Computed values

According to r2SCAN meta-GGA, a substitutional cobalt impurity (Co_Au) in Au (space group Fm-3m) has a relaxation volume (216-site supercell) of -4.6 Å³, a distance from the defect atom to the nearest Au atom of 2.86 Å, a Bader charge of the Co defect atom of 0.66 e and a local magnetic moment of the Co defect atom along the cell's of 2.07 μB.

At the transition-state theory on ωB97M-V//r2SCAN+rVV10 level, trimethoxy(propyl)silane adsorbed on amorphous Si3N4 with 4.3 NH2 and 4.3 NH per nm² (1.16 nm² cell, gas at 10 Pa) (remark: not checked against measurements; one patch of a glass that a learned potential made; the slab has a lower form) shows a log10 of the equilibrium fractional coverage by the intact molecule, ignoring reactions (250 °C) of -6.7.

At the binary-encounter-Bethe (BEB) theory on Hartree-Fock orbitals with an ωB97M-V threshold level, gaseous Mo(EtCp)2H2 (name: bis(ethylcyclopentadienyl)dihydridomolybdenum) (remark: not checked against measurements; Hartree-Fock's electronic state may differ from DFT's) shows a total electron-impact ionization cross section at 8 eV of 0.617 Å², a total electron-impact ionization cross section at 10 eV of 1.56 Å², a total electron-impact ionization cross section at 12 eV of 3.68 Å², a total electron-impact ionization cross section at 15 eV of 7.49 Å², a total electron-impact ionization cross section at 20 eV of 15.6 Å² and a total electron-impact ionization cross section at 30 eV of 27.4 Å².

According to r2SCAN on HSE06 geometries, phosphorus at the nitrogen position (P_N) in wurtzite AlN (charge +1, spin 1/2, about C3v symmetry, nucleus: Al with 4 N at 1.88 to 1.90 Å, 3.63 Å from the atom with the most spin, mean of 6 alike) has a quadrupole coupling eQVzz/h of ²⁷Al of -1.96 MHz and a net spin on the atom (in its Voronoi cell) of -0.001 electrons.

At the scalar-relativistic CCSD(T) level, a free pair of neutral beryllium and titanium atoms (lowest electronic state found, classical scattering, repulsive part of the potential, vs. center-of-mass energy) (remark: not checked against measurements) shows a momentum-transfer cross section (at 100 eV) of 1.77 Å², a momentum-transfer cross section (at 300 eV) of 0.903 Å², a momentum-transfer cross section (at 1000 eV) of 0.359 Å² and a momentum-transfer cross section (at 3000 eV) of 0.135 Å².

According to ωB97M-V/SMD//B3LYP-D4, the aqueous cleavage of the Si-N bond of Si(NH2)2(OH)-NHSiH3 (a cluster model of silicon nitride) by water (helped by NH4⁺) (3 additional explicit H₂O, etchant at 1 mol L⁻¹, associative reaction path) (remark: this method missed its lab check; ωB97M-V's Si-N barriers are far below those from measured etch rates) has a gas-phase electronic part of the Gibbs energy barrier at 25 °C of -60.6 kJ/mol, a continuum solvation part of the Gibbs energy barrier at 25 °C of 46.7 kJ/mol, a zero-point part of the Gibbs energy barrier at 25 °C of 8.3 kJ/mol, a thermal enthalpy part of the Gibbs energy barrier at 25 °C of 1.1 kJ/mol and an entropic (-TΔS) part of the Gibbs energy barrier at 25 °C of 48.1 kJ/mol.

At the r2SCAN meta-GGA level, an O atom (neighbours Ga at 1.88 Å (which has 4 O), Zn at 2.05 Å (4 O), Zn at 2.10 Å (5 O), Zn at 2.14 Å (5 O); 2.47 Å from the defect) at an O vacancy (charge +1; the missing O was bonded to 3 Ga; nearest metals Ga at 1.7 Å, Ga at 1.7 Å, Zn at 3.1 Å, Ga at 3.3 Å and Zn at 3.3 Å) in amorphous In-Ga-Zn oxide (In:Ga:Zn = 1:3:2) (remark: a learned potential made the glass; this form is never the stable one in HSE06) shows a net s spin on the atom (in its PAW sphere) of 0.005 electrons and a net p spin on the atom (in its PAW sphere) of 0.050 electrons.

At the DD-r2SCAN level, an oxygen vacancy (V_O) in N2OSi2 (space group Cmc2_1) (lowest-energy structure taken separately for each charge) (remark: not checked against measurements) shows a transition level above valence band (0/-1) of 6.74 eV, a pressure coefficient of the transition level's height above the valence band (0/-1) of 24 meV/GPa and a pressure coefficient of the transition level's depth below the conduction band (0/-1) of 39 meV/GPa.

According to transition-state theory on optB88-vdW//r2SCAN+rVV10, (1-ethyl-1,4-cyclohexadiene)(ethylbenzene)ruthenium adsorbed on a full inhibitor layer of acetic acid (bound by AcOH → C2H3O2* + ½ H2; 7.6 per nm²) on bare ruthenium(0001) (surface cell area 1.57 nm², p = 10 Pa) (remark: not checked against measurements; with estimated vibrations) has a log10 of the equilibrium fractional coverage by the intact molecule, ignoring reactions (250 °C) of -9.5.

At the PBEsol on r2SCAN+rVV10 geometries level, Ti- and O-deficient SrTiO3 perovskite (1 V_Ti and 2 V_O in 4 formula units) (lowest-energy config. found, stress = 0, SG P1, pseudocubic a ≤ b ≤ c) (remark: not checked against measurements) shows a mean Born effective charge of Sr along a of 2.47 e, a mean Born effective charge of Sr along b of 2.63 e, a mean Born effective charge of Sr along c of 2.39 e, a mean Born effective charge of Ti along a of 4.67 e, a mean Born effective charge of Ti along b of 4.83 e and a mean Born effective charge of Ti along c of 5.10 e.

According to r2SCAN meta-GGA, near-interface H interstitial in nitrided SiO2/4H-SiC on the polar faces (4.9 Å into the 4H-SiC from interface 1, the Si face, (0001), of 4H-SiC against nitrided SiO2, bonded to 1 C + 1 Si at charge +1, bonded to 4 Si at charge -1) (remark: one site in one model; shallow levels aren't counted; its depth differs with its charge) has a stable charge with the Fermi level at the VBM of 4H-SiC of 1 e and a stable charge with the Fermi level at the CBM of 4H-SiC of -1 e.

According to r2SCAN ΔSCF on r2SCAN+rVV10 geometries, an N atom (bonded to 2 H and N) of intact adsorbed N2H4 on bare (0001) surface of α-Al2O3 (at a coverage of 0.73/nm²) has a core-level N 1s binding energy (from the vacuum level of the adsorbate-free surface, calibrated to one measured line) of 405.86 eV.

At the B3LYP-D4/C-PCM level, the fourth transition state in the aqueous cleavage of the Ge-O bond of Ge(OH)F2-OGe(OH)3 (a cluster model of GeO2) by OH⁻ (3 further explicit waters, etchant at 1 mol/L, associative path; at this point: Ge-O forms) shows a Ge-O distance (bond to the leaving group) of 1.838 Å, a magnitude of the imaginary frequency of 90 cm-1, a Ge-O distance (forming bond) of 2.823 Å and an angle between the forming bond and the bond to the leaving group of 95 degrees.

At the r2SCAN meta-GGA level, an excess Rh atom in non-crystalline W50Si20N30 (initial guess: largest voids, structure relaxed, mean across sites) (remark: not checked against measurements; a learned potential made the glass) shows a solution energy (against bulk Rh) of 0.11 eV.

At the PBE0-D3(BJ) level, the gas-phase reaction InI3 → InI2 + I (remark: not checked against measurements) shows a bond dissociation enthalpy at 298 K of 242.4 kJ/mol and a reaction entropy at 298 K and 1 bar of 144 J/(mol K).

At the r2SCAN + SOC level, B20 GeRh (space group P2_13) (structure optimized with r2SCAN) shows a mean Fermi velocity of 3.50 ×10⁵ m/s.

According to DFT (PBEsol), Zn on Al's site in Al (space group Fm-3m) (remark: this method missed its lab check) has a change in formation energy at a hydrostatic volume change of -1.5% of -14 meV, a change in formation energy at a hydrostatic volume change of +1.5% of 13 meV, a change in formation energy at -2% biaxial strain in the (111) plane of -23 meV, a change in formation energy at +2% biaxial strain in the (111) plane of 16 meV, a change in formation energy at -1% strain under uniaxial stress along [100] of -2 meV and a change in formation energy at +1% strain under uniaxial stress along [100] of 4 meV.

According to ωB97M-V/SMD//B3LYP-D4, the second intermediate in the aqueous cleavage of the Si-Ge bond of Si(OH)3-GeH3 (a cluster model of SiGe) by water (3 further explicit waters, in pure water, associative path; at this point: with the bond broken and a new group on the center) has an intrinsic atomic orbital charge on the central Si of 1.95 e and an intrinsic atomic orbital charge on the leaving Ge of -0.33 e.

According to DLPNO-CCSD(T)/CBS//B3LYP-D4 plus ωB97M-V/SMD solvation, H3PO4 + SiH2(SiH3)2 = P(O)(OH)2(OSiH(SiH3)2) + H2 (aqueous, forward reaction) (1 M in pure H2O, no dissociation, no explicit solvent waters) (remark: checked against only a few measurements) has a Gibbs energy of reaction at 25 °C of -38.8 kJ/mol.

According to LAK on r2SCAN geometries, an O atom (bonded to 2 In and 1 Ga; to 1 In, 1 Ga and 1 Zn without the defect; 3.23 Å from the defect) at an O vacancy holding one H (charge +1; as H on metal; the missing O was bonded to 2 In and 2 Zn; nearest metals In at 2.2 Å, Zn at 2.3 Å, Zn at 3.2 Å, In at 3.3 Å and Ga at 3.5 Å) in amorphous InGaZnO4 with a low mass density of 5.24 g cm⁻³ (remark: such values missed their lab check; a learned potential made the glass; includes a lasting rearrangement of the glass) has a quadrupole coupling C_Q of ¹⁷O of 4.06 MHz.

At the PBE0-D3(BJ)//ωB97X-D3(BJ) level, gas-phase formation of the bare Au⁺ ion via e⁻ + Au(NH3) → Au⁺ + NH3 + 2e⁻ (remark: not checked against measurements) shows a thermochemical threshold energy at 0 K of 9.82 eV.

According to ωB97M-V//PBE0-D3(BJ), gaseous NiCp(NO) (remark: spin-contaminated) has a ground-state spin multiplicity of 1.

According to PBE0-D3(BJ)//ωB97X-D3(BJ), gaseous RhF2Cl⁺ (quartet, cation of: chlorodifluororhodium) (remark: the doublet is spin-contaminated, so the true gap may differ much) has an electronic energy of the doublet relative to the quartet of 0.38 eV.

At the r2SCAN+rVV10//rev-vdW-DF2 level, CH3CH(CH3)CH(CH3)CH3 adsorbed on CsCl-type RuSi(110) with Ru/Si termination (remark: the same calculation in rev-vdW-DF2 missed its lab check) shows an adsorption energy (negative if bound) of -0.71 eV and a formation energy (against CH4(g) and H2(g)) of 2.88 eV.

According to optB88-vdW//r2SCAN+rVV10, tetrakis(ethylmethylamido)hafnium adsorbed on a full inhibitor layer of acetic acid (bound by AcOH → C2H3O2* + ½ H2; 6.7 per nm²) on bare copper(111) (surface cell area 1.48 nm²) (remark: not checked against measurements) has a molecular adsorption energy (negative if bound) of -0.81 eV.

According to optB88-vdW//r2SCAN+rVV10, HfCl4 adsorbed on a full inhibitor layer of aniline (bound by aniline + OH* → C6H6N* + H2O; 4.2 per nm²) on Cu2O(100) with 5.6 bridging OH/nm² (model of native copper oxide) (surface cell area 1.43 nm²) (remark: not checked against measurements; the adsorbed precursor has a lower state, perhaps behind a barrier) has a molecular adsorption energy (negative if bound) of -0.54 eV.

According to scalar-relativistic MP2, a free pair of neutral strontium and iodine atoms (lowest state identified, atoms colliding head-on, vs. initial relative kinetic energy) (remark: not checked against measurements) has a distance of closest approach (at 1000 eV) of 0.703 Å and a distance of closest approach (at 3000 eV) of 0.4945 Å.

At the r2SCAN with HSE06 band edges level, a nickel interstitial defect (Ni_i) in O2Zr (space group Pca2_1) (remark: a further charge may be stable; a lower state may be missing) shows a highest stable charge of 4 e and a lowest stable charge of -2 e.

At the HSE06 on r2SCAN+rVV10 geometries level, a 5-layer stack of WS2 in AbA BcB CaC AcA CaC stacking (atomic planes listed from the bottom, A/B/C for anions and a/b/c for cations) (remark: not checked against measurements) shows a valence band maximum relative to the vacuum above (at Γ) of -5.545 eV, a share of the valence band maximum on layer 1 from the bottom of 3 %, a share of the valence band maximum on layer 2 from the bottom of 21 %, a share of the valence band maximum on layer 3 from the bottom of 39 %, a share of the valence band maximum on layer 4 from the bottom of 30 % and a share of the valence band maximum on layer 5 from the bottom of 7 %.

According to RPBE on rescaled rev-vdW-DF2 geometries, Nb_Co in CoSi2(111) (Si-terminated, site depth 3.8 Å) (relaxed Nb position: off-site) (remark: the same calculation in rev-vdW-DF2 missed its lab check on pure metals; the thin clean slab is slightly more stable with its upper planes slid) has a substitution energy (Nb taken from solid Nb, Co returned to ferromagnetic solid Co) of 1.85 eV.

At the r2SCAN meta-GGA level, interstitial gold diffusion in Si2W (space group I4/mmm) (remark: not checked against measurements) shows a migration barrier (within the (001) plane) of 1.57 eV and a upper bound on the migration barrier (in all three dimensions) of 3.63 eV.

At the r2SCAN+rVV10//rev-vdW-DF2 level, solid Cu(C5H2F7N2)2 (C5H2F7N2 has SMILES N=C(C(F)=C([NH-])C(F)(F)F)C(F)(F)F) (molecular crystal, space group P21/c, 4 formula units per primitive cell) (remark: the same calculation in rev-vdW-DF2 missed its lab check on differences between like compounds) shows a static sublimation energy (no vibrations) of 146.2 kJ/mol and a sublimation enthalpy at 298 K (estimated as the static energy minus 2RT) of 141.2 kJ/mol.